formula, space group, system, experiment, method, remark, E_vac − E_VBM [eV]
BiSbTe3, "P2/m, #10", "2D form, 1 layer", -, PBE+D3(BJ), -, 5.10
BaCdAsF, "P4/nmm, #129", "(100) face, 6.6 Å film", -, r²SCAN, -, 3.61
orthorhombic perovskite cadmium metastannate, -, "(001) face, 11.1 Å film", -, LAK, -, 6.94
ordered Sc0.8In0.2N, "Immm, #71", "(010) face, 9.0 Å film", -, r²SCAN, -, 4.00
Cd4S3Se, Cm, "(010) surface, 10.6 Å film", -, LDA, -, 6.18
Bi5SbTe9, -, "neutral V_Te (site 5 of 9) in a sheet, 30-atom cell", -, r²SCAN, -, 5.13
MoSTe, -, sheet, -, r²SCAN, doubtful, 5.58
CuPt-ordered GaAs0.5Sb0.5, "R3m, #160", "(11-20) face, 4.2 Å film", -, PBE, -, 5.04
tin dioxide, "Pbca, #61", "(010) face, 4.8 Å film", SnO2 (P42/mnm): ionisation energy 7.9 eV (valence band maximum relative to vacuum), PBEsol, -, 8.26
TiPBr, P3m1, "sheet, 2 layers", -, r2SCAN+D3(BJ)-ATM, doubtful, 5.16
bismuth sulfide, "R-3m, #166", "2D form, 2 layers", -, PBE+D3(BJ), -, 6.03
In3PAs2, "P3m1, #156", "(11-20) face, 4.2 Å film", -, PBEsol, -, 5.19